Compound  Case  Method  Remark  Result
amorphous In-Ga-Zn oxide (In:Ga:Zn = 1:1:2)  Zn atom (bonded to 5 O; 3.46 Å from the defect) at interstitial H (charge +1; as a hydroxyl; nearest metals Zn at 2.5 Å, Zn at 2.6 Å, Zn at 2.6 Å, Zn at 2.9 Å and Zn at 3.0 Å)  LAK on r2SCAN geometries  such values missed their lab check; a learned potential made the glass; includes a lasting rearrangement of the glass  zinc-67 quadrupolar coupling C_Q 18.3 MHz
amorphous InGaZnO4 cooled from the melt at 270 K/ps  Zn atom (bonded to 4 O; 3.76 Å from the defect) at an O vacancy holding one H (charge -1; as H on metal; the missing O was bonded to 2 In, 1 Ga and 1 Zn; nearest metals Zn at 1.8 Å, In at 1.8 Å, Ga at 1.9 Å, In at 2.7 Å and Ga at 3.3 Å)  LAK on r2SCAN geometries  such values missed their lab check; a learned potential made the glass; it may ionize in a larger cell; metals trap two of the electrons, and in HSE06 such forms are almost never as stable as charge +1; includes a lasting rearrangement of the glass  zinc-67 quadrupolar coupling C_Q 25.6 MHz
amorphous oxide with a metal composition of In:Ga:Zn = 2:1:1  Zn atom (bonded to 4 O at 1.89 to 2.07 Å), quenched, defect-free, sample ID 2  LAK on r2SCAN geometries  such values missed their lab check; a learned potential made the glass  zinc-67 quadrupolar coupling C_Q -14.9 MHz
amorphous In-Zn oxide (In:Zn = 1:3)  Zn atom (neighbours O at 1.90, 1.93 and 1.96 Å; nearest metal Zn at 2.83 Å; 2.27 Å from the defect) at an O vacancy (charge +2; the missing O was bonded to 1 In and 3 Zn; nearest metals Zn at 2.1 Å, In at 2.2 Å, Zn at 2.3 Å, Zn at 2.4 Å and In at 3.4 Å)  LAK on r2SCAN geometries  such values missed their lab check; a learned potential made the glass; includes a lasting rearrangement of the glass  zinc-67 quadrupolar coupling C_Q 50.0 MHz; quadrupolar asymmetry 0.18
amorphous oxide with a metal composition of In:Ga:Zn = 1:1:4  Zn atom (bonded to 5 O; to 4 O without the defect; 2.60 Å from the defect) at interstitial H (charge -1; as a hydroxyl; nearest metals Zn at 2.4 Å, Zn at 2.6 Å, Zn at 2.6 Å, Ga at 2.7 Å and In at 2.7 Å)  DFT (r2SCAN)  such values missed their lab check; a learned potential made the glass; the structure isn't a minimum in HSE06; it may ionize in a larger cell; metals trap two of the electrons, and in HSE06 such forms are almost never as stable as charge +1  zinc-67 quadrupolar coupling C_Q -20.3 MHz; quadrupolar asymmetry 0.49
amorphous indium-zinc oxide (1:5 In:Zn)  Zn atom (neighbours O at 2.03, 2.06, 2.14 and 2.16 Å; H at 1.64 Å; nearest metal Zn at 2.62 Å; 1.64 Å from the defect) at interstitial H (charge -1; as H on metal; nearest metals Zn at 1.6 Å, Zn at 1.7 Å, Zn at 2.7 Å, Zn at 2.7 Å and Zn at 2.8 Å)  HSE06 on r2SCAN geometries  such values missed their lab check; a learned potential made the glass; usually not the lowest form at this charge  zinc-67 quadrupolar coupling C_Q 30.2 MHz; quadrupolar asymmetry 0.46
amorphous oxide with a metal composition of In:Ga:Zn = 1:3:6  Zn atom (bonded to 4 O; 3.35 Å from the defect) at an O vacancy (charge +2; the missing O was bonded to 1 Ga and 3 Zn; nearest metals Zn at 2.1 Å, Zn at 2.4 Å, Ga at 2.5 Å, Ga at 2.9 Å and Zn at 3.2 Å)  HSE06 on r2SCAN geometries  such values missed their lab check; a learned potential made the glass; the structure isn't a minimum in HSE06; includes a lasting rearrangement of the glass  zinc-67 quadrupolar coupling C_Q 29.6 MHz
amorphous oxide with a metal composition of In:Ga:Zn = 3:1:2  Zn atom (neighbours O at 1.91, 1.99, 2.06 and 2.18 Å; nearest metal Zn at 2.67 Å; 2.04 Å from the defect) at an O vacancy (charge +2; the missing O was bonded to 1 In, 2 Ga and 1 Zn; nearest metals Zn at 2.0 Å, In at 2.1 Å, Ga at 2.2 Å, Ga at 2.3 Å and In at 3.7 Å)  DFT (r2SCAN)  such values missed their lab check; a learned potential made the glass; includes a lasting rearrangement of the glass  zinc-67 quadrupolar coupling C_Q -27.3 MHz; quadrupolar asymmetry 0.67